First-principles data

TS2 for cleavage of the Si–N bond of the SiCN model cluster Si(OH)$_3$-NHCH$_3$ by HF in water, 3 further explicit waters, etchant at 1 mol/L, associative path; at this point: Si-N breaks by B3LYP-D4/C-PCM → Si-N distance (bond to the leaving group) 2.821 Å, magnitude of the imaginary frequency 90 cm-1
second transition state in the aqueous cleavage of the Si-N bond of Si(NH2)2-NH in the ring Si(NH2)2NH(SiH2NH) (a cluster model of silicon nitride) by HF, 3 further explicit waters, etchant at 1 mol/L, associative path; at this point: H transfer by B3LYP-D4/C-PCM → Si-N distance (bond to the leaving group) 1.967 Å, magnitude of the imaginary frequency 1040 cm-1
third transition state in the aqueous cleavage of the Si-N bond of Si(OH)2-NH in the ring Si(OH)2NH(SiH2NH)2 (a cluster model of silicon nitride) by F⁻, 3 further explicit waters, etchant at 1 mol/L, associative path; at this point: Si-N breaks and H transfer by B3LYP-D4/C-PCM → Si-N distance (bond to the leaving group) 2.400 Å, magnitude of the imaginary frequency 176 cm-1
gas-phase reaction Si(CH3)3(NHSi(CH3)3) + Si(O)(OSiH3)2 → Si(CH3)3(NHSi(OSiH3)2(OSi(CH3)3)), second reactant: a molecular model of a silanone, which is an Si=O; surface modeled: silica by ωB97X-D3(BJ) → Si-N distance (broken bond, in the product) 4.30 Å, Si-N Mayer bond order (broken bond, in the product) 0.00, Si-O distance (new bond in the product) 1.66 Å, Si-O Mayer bond order (new bond in the product) 1.04, Si-N distance (new bond in the product) 1.70 Å, Si-N Mayer bond order (new bond in the product) 1.21
the second intermediate in the aqueous cleavage of the Si-N bond of Si(OH)2-NH in the ring Si(OH)2NH(SiH2NH)3 (a cluster model of silicon nitride) by acid hydrolysis with H3O⁺, 3 further explicit waters, etchant at 1 mol/L, associative path; at this point: adduct by B3LYP-D4/C-PCM → Si-N distance (bond to the leaving group) 2.147 Å
fourth intermediate in the aqueous cleavage of the Si-N bond of SiF3-NHSiH3 (a cluster model of silicon nitride) by H2F3⁻, 3 further explicit waters, etchant at 1 mol/L, associative path; at this point: adduct by B3LYP-D4/C-PCM → Si-N distance (bond to the leaving group) 1.983 Å, Si-O distance (new bond) 1.783 Å, angle between the new bond and the bond to the leaving group 88 degrees
third intermediate in the aqueous cleavage of the Si-N bond of Si(OH)2F-NHSiH3 (a cluster model of silicon nitride) by F⁻, 3 further explicit waters, etchant at 1 mol/L, associative path; at this point: adduct by B3LYP-D4/C-PCM → Si-N distance (bond to the leaving group) 2.090 Å
first intermediate formed when aqueous HF cleaves the Si-N bond of the silicon nitride model cluster Si(NH$_2$)$_3$-N(SiH$_3$)$_2$, 3 further explicit waters, etchant at 1 mol/L, associative path; at this point: adduct by B3LYP-D4/C-PCM → Si-N distance (bond to the leaving group) 1.773 Å, Si-F distance (new bond) 1.717 Å, angle between the new bond and the bond to the leaving group 96 degrees
fourth transition state in the aqueous cleavage of the Si-N bond of Si(NH2)2(OH)-NHSiH3 (a cluster model of silicon nitride) by water (helped by acetic acid), 3 further explicit waters, etchant at 1 mol/L, associative path; at this point: Si-O forms by B3LYP-D4/C-PCM → Si-N distance (bond to the leaving group) 1.742 Å, magnitude of the imaginary frequency 100 cm-1, Si-O distance (forming bond) 2.402 Å, angle between the forming bond and the bond to the leaving group 178 degrees
gas-phase reaction Si(CH3)3(N(CH3)2) + Si(OOH)(OSiH3)3 → Si(CH3)3(OOSi(OSiH3)3) + HN(CH3)2, second reactant: a molecular model of a hydroperoxide; surface modeled: silica by ωB97X-D3(BJ) → Si-N distance (reacting bond in the first reactant) 1.74 Å, Si-N Mayer bond order (reacting bond in the first reactant) 1.07, Hirshfeld charge on the Si in the first reactant 0.41 e, H-O distance (reacting bond in the second reactant) 0.97 Å, H-O Mayer bond order (reacting bond in the second reactant) 0.96
first transition state in the aqueous cleavage of the Si-N bond of Si(OSiH3)3-NHSiH3 (a cluster model of silicon oxynitride) by OH⁻, 3 further explicit waters, etchant at 1 mol/L, associative path; at this point: Si-O forms by B3LYP-D4/C-PCM → Si-N distance (bond to the leaving group) 1.703 Å, magnitude of the imaginary frequency 108 cm-1, Si-O distance (forming bond) 2.536 Å, angle between the forming bond and the bond to the leaving group 77 degrees
fourth intermediate in the aqueous cleavage of the Si-N bond of Si(NH2)F2-NHSiH3 (a cluster model of silicon nitride) by water (helped by H3PO4), 3 further explicit waters, etchant at 1 mol/L, associative path; at this point: adduct by B3LYP-D4/C-PCM → Si-N distance (bond to the leaving group) 1.966 Å
second intermediate in the aqueous cleavage of the Si-N bond of SiF2-NH in the ring SiF2NH(SiH2NH)2 (a cluster model of silicon nitride) by water, 3 further explicit waters, in pure water, associative path; at this point: adduct by B3LYP-D4/C-PCM → Si-N distance (bond to the leaving group) 1.753 Å, Si-O distance (new bond) 1.675 Å, angle between the new bond and the bond to the leaving group 123 degrees
silicon nitride cluster model Si(NH$_2$)$_2$F-N(SiH$_3$)$_2$ in the second intermediate state of its H$_3$PO$_4$-facilitated Si–N hydrolysis in water, 3 further explicit waters, etchant at 1 mol/L, associative path; at this point: adduct by B3LYP-D4/C-PCM → Si-N distance (bond to the leaving group) 1.744 Å, Si-O distance (new bond) 1.690 Å, angle between the new bond and the bond to the leaving group 120 degrees
fifth transition state in the aqueous cleavage of the Si-N bond of Si(CH3)(NH2)2-NHSiH3 (a cluster model of SiCN) by H3PO4, 3 further explicit waters, etchant at 1 mol/L, associative path; at this point: Si-N breaks by B3LYP-D4/C-PCM → Si-N distance (bond to the leaving group) 2.932 Å, magnitude of the imaginary frequency 56 cm-1
fourth transition state in the aqueous cleavage of the Si-N bond of SiF3-NHSiH3 (a cluster model of silicon nitride) by water (helped by H2SO4), 3 further explicit waters, etchant at 1 mol/L, its parts already together, associative path; at this point: 2 H transfers by B3LYP-D4/C-PCM → Si-N distance (bond to the leaving group) 1.948 Å, magnitude of the imaginary frequency 616 cm-1
the fourth transition state in the aqueous cleavage of the Si-N bond of SiF3-NHSiH3 (a cluster model of silicon nitride) by H2PO4⁻, 3 further explicit waters, etchant at 1 mol/L, associative path; at this point: Si-N breaks by B3LYP-D4/C-PCM → Si-N distance (bond to the leaving group) 3.066 Å, magnitude of the imaginary frequency 85 cm-1
gas-phase reaction Si(CH3)3(N(CH3)2) + Si(NH2)4 → Si(CH3)3(NHSi(NH2)3) + HN(CH3)2, second reactant: a molecular model of an amino group; surface modeled: silicon nitride by ωB97X-D3(BJ) → Si-N distance (reacting bond in the first reactant) 1.74 Å, Si-N Mayer bond order (reacting bond in the first reactant) 1.07, Hirshfeld charge on the Si in the first reactant 0.41 e, H-N distance (reacting bond in the second reactant) 1.01 Å, H-N Mayer bond order (reacting bond in the second reactant) 0.95
first intermediate in the aqueous cleavage of the Si-N bond of Si(NHSiH3)2F-NHSiH3 (a cluster model of silicon nitride) by HF with H3O⁺, 3 further explicit waters, etchant at 1 mol/L, its parts already together, associative path; at this point: adduct by B3LYP-D4/C-PCM → Si-N distance (bond to the leaving group) 1.878 Å
the fourth transition state in the aqueous cleavage of the Si-N bond of Si(OH)3-N(SiH3)2 (a cluster model of silicon nitride) by HF with H3PO4, 3 further explicit waters, etchant at 1 mol/L, its parts already together, associative path; at this point: H transfer by B3LYP-D4/C-PCM → Si-N distance (bond to the leaving group) 1.879 Å, magnitude of the imaginary frequency 623 cm-1
third intermediate in the aqueous cleavage of the Si-N bond of SiF3-NHSiH3 (a cluster model of silicon nitride) by OH⁻, 3 further explicit waters, etchant at 1 mol/L, associative path; at this point: adduct by B3LYP-D4/C-PCM → Si-N distance (bond to the leaving group) 2.086 Å, Si-O distance (new bond) 1.587 Å, angle between the new bond and the bond to the leaving group 91 degrees
fifth intermediate in the aqueous cleavage of the Si-N bond of Si(NH2)2F-NHSiH3 (a cluster model of silicon nitride) by H3PO4 with H3O⁺, 3 further explicit waters, etchant at 1 mol/L, its parts already together, associative path; at this point: adduct by B3LYP-D4/C-PCM → Si-N distance (bond to the leaving group) 1.941 Å
third transition state in the aqueous cleavage of the Si-N bond of Si(NH2)(OH)2-NHSiH3 (a cluster model of silicon nitride) by acid hydrolysis with H3O⁺, 3 further explicit waters, etchant at 1 mol/L, associative path; at this point: H transfer by B3LYP-D4/C-PCM → Si-N distance (bond to the leaving group) 1.805 Å, magnitude of the imaginary frequency 917 cm-1
the first transition state in the aqueous cleavage of the Si-N bond of Si(NH2)3-NHSiH3 (a cluster model of silicon nitride) by H2F3⁻, 3 further explicit waters, etchant at 1 mol/L, associative path; at this point: Si-F forms by B3LYP-D4/C-PCM → Si-N distance (bond to the leaving group) 1.709 Å, magnitude of the imaginary frequency 124 cm-1, Si-F distance (forming bond) 2.308 Å, angle between the forming bond and the bond to the leaving group 78 degrees
second transition state in the aqueous cleavage of the Si-N bond of SiF3-NHSiH3 (a cluster model of silicon nitride) by NH2OH (by its O), 3 further explicit waters, etchant at 1 mol/L, associative path; at this point: H transfer by B3LYP-D4/C-PCM → Si-N distance (bond to the leaving group) 1.710 Å, magnitude of the imaginary frequency 176 cm-1
second transition state in the aqueous cleavage of the Si-N bond of Si(OH)2-NH in the ring Si(OH)2NH(SiH2NH)3 (a cluster model of silicon nitride) by F⁻, 3 further explicit waters, etchant at 1 mol/L, associative path; at this point: H transfer by B3LYP-D4/C-PCM → Si-N distance (bond to the leaving group) 1.729 Å, magnitude of the imaginary frequency 175 cm-1
transition state of the gas-phase reaction Si(CH3)3(NHSi(CH3)3) + cyclo[NHSiH2NHSiH2] → Si(CH3)3(NHSiH2NHSiH2NHSi(CH3)3), singlet path; second reactant: a molecular model of a silazane ring of two Si; surface modeled: silicon nitride by ωB97X-D3(BJ) → Si-N distance (shorter breaking bond) 2.03 Å, Si-N Mayer bond order (shorter breaking bond) 0.59, Si-N distance (longer breaking bond) 2.33 Å, Si-N Mayer bond order (longer breaking bond) 0.32, Si-N distance (shorter forming bond) 1.81 Å, Si-N Mayer bond order (shorter forming bond) 0.81
fourth intermediate in the aqueous cleavage of the Si-N bond of Si(NH2)3-N(SiH3)2 (a cluster model of silicon nitride) by HF with H3PO4, 3 further explicit waters, etchant at 1 mol/L, its parts already together, associative path; at this point: adduct by B3LYP-D4/C-PCM → Si-N distance (bond to the leaving group) 2.000 Å
first intermediate in the aqueous cleavage of the Si-N bond of Si(NH2)2F-NHSiH3 (a cluster model of silicon nitride) by two HF, 3 further explicit waters, etchant at 1 mol/L, its parts already together, associative path; at this point: adduct by B3LYP-D4/C-PCM → Si-N distance (bond to the leaving group) 1.720 Å
third transition state for Si–N bond cleavage by aqueous HF$_2$⁻ in the silicon nitride cluster model Si(NH$_2$)$_2$F-NHSiH$_3$, 2 further explicit waters, etchant at 1 mol/L, associative path; at this point: Si-F forms by B3LYP-D4/C-PCM → Si-N distance (bond to the leaving group) 1.762 Å, magnitude of the imaginary frequency 162 cm-1, Si-F distance (forming bond) 2.404 Å, angle between the forming bond and the bond to the leaving group 166 degrees
solute Si(NH$_2$)$_3$-NHSi(NH$_2$)$_3$ in liquid H2O, reactant state, dash marks the bond to be attacked by B3LYP-D4/C-PCM → Si-N distance (bond to the leaving group) 1.728 Å
TS2 for cleavage of the Si–N bond of the SiCN model cluster Si(OH)$_3$-N(CH$_3$)$_2$ by HF in water, 3 further explicit waters, etchant at 1 mol/L, associative path; at this point: Si-N breaks and H transfer by B3LYP-D4/C-PCM → Si-N distance (bond to the leaving group) 2.822 Å, magnitude of the imaginary frequency 74 cm-1